monoclinic Ag5Ba2LaS6 (space group No. 12)
functional: DFT-r2SCAN
effective LO phonon energy ħω_LO: 28 meV